Simulation summary

Within WC, the magnesium beryllium copper fluoride MgBeCu2F8 (P-1) (remark: doubtful: it includes the strain energy of another functional's geometry) is found to have a mixing energy relative to MgCuF4 and BeCuF4 in the P21/c structure of 8.938 meV/atom.